First-principles data

akimotoite (magnesium metasilicate), Pd on the Si site, substitution level 1/14 / SCAN+rVV10 (remark: doubtful: it includes the strain energy of another functional's geometry) / substitution energy E_sub 7.54 eV
CaNbBi2O8 (010) in Cmmm, d_slab = 10.7 Å / r²SCAN+D3(BJ) / surface energy per unit area 0.79 J/m2
MnIr3 in P6_3/mmc / DFT-r2SCAN (remark: not the ground state) / mass per unit volume 18.85 g/cm^3 / avg. NN distance r_NN 2.664 angstrom / unit-cell parameter a 5.451 angstrom / lattice constant c 4.326 angstrom / average distance d_avg from Mn to the 12 nearest atoms 2.695 angstrom
Pd5Ag2Te in I4mm / BEEF-vdW / density of states N(E) averaged over approximately E_F ± 0.4 eV 0.458 states/eV per atom
Mg3Ge2 in P43212, (100) surface, 8.0 Å film / DFT-HSE06 (remark: doubtful: it includes the strain energy of another functional's geometry) / surface energy per unit area 0.62 J/m2
cadmium(II) selenide in P4_2/mnm / DFT-PBEsol (remark: doubtful: the k-mesh, or the interpolation on it, may be too coarse) / spectral reflectance at 589 nm 23.74 % / index of refraction at 589 nm 2.849 / extinction coefficient κ (λ = 589 nm) 0.357; vs expt.: CdSe (phase not stated): refractive index 2.45 (over 1-8 um)
Ca2IrPdN2 in Pmmm / DFT-PBEsol / density of states N(E) averaged over approximately E_F ± 0.4 eV 0.420 states/eV per atom
WAlO4 in C2/m, Ir on the Al site, substitution level 1/8 / DFT-r2SCAN / calculated widest DOS gap near the Fermi level E_F 0.908 eV / calculated energy gap between occupied and unoccupied states 0.908 eV
orthorhombic TlO4Cl in Pnma, (001) surface, 11.2 Å film / HISS (remark: doubtful: it includes the strain energy of another functional's geometry) / surface energy per unit area 0.08 J/m2
Au3In4Sb2 (010) in Immm, d_slab = 7.0 Å / mBEEF (remark: doubtful: the cell's symmetry or starting geometry may have kept it from a lower structure) / density of states N(E) averaged over approximately E_F ± 0.2 eV 0.412 states/eV per atom
FePt4Pd4 (110) in I4/mmm, d_slab = 11.6 Å / MACE-MPA-0 (machine-learned potential) / surface energy per unit area 1.70 J/m2
CoPt5 in Amm2, neutral vacancy on the Pt sublattice (site 1 of 5), supercell of 36 atoms / DFT-r2SCAN / density of states N(E) averaged over approximately E_F ± 0.4 eV 1.010 states/eV per atom / spin polarization P close to the Fermi level -19.20 % / net spin magnetization integrated over the cell 21.7 Bohr magnetons / maximum spin magnetic moment on a single atom 2.361 Bohr magnetons
tungsten hemiboride in I4/mcm, Ga on the W site, substitution level 1/16 / AM05 / density of states N(E) averaged over approximately E_F ± 0.4 eV 0.492 states/eV per atom
TaNb3O10 in P1, neutral vacancy on the O sublattice (site 9 of 10), supercell of 28 atoms / DFT-HSE06 / average outward relaxation of the first-neighbor shell around the defect -0.009 angstrom / largest atomic shift in the host crystal 0.145 angstrom
Sr2CdAl7 in P-4m2 / DFT-HSE06 / density of states N(E) averaged over approximately E_F ± 0.4 eV 0.213 states/eV per atom
Nb6VAl in Pm-3, Hf substituting for V, 1 in 4 / r²SCAN-L / density of states N(E) averaged over approximately E_F ± 0.4 eV 1.082 states/eV per atom